Simulation summary

Nb(110) on YF3(010) (β-YF3 structure) was studied in r²SCAN+rVV10 (remark: this method failed a lab check: a work of adhesion's change between two substrates), where its work of separation equals 0.700 J/m^2, its adhesion energy W<sub>ad</sub> (capped at twice the metal's surface energy) equals 0.698 J/m^2 and its θ<sub>c</sub> equals 136 °.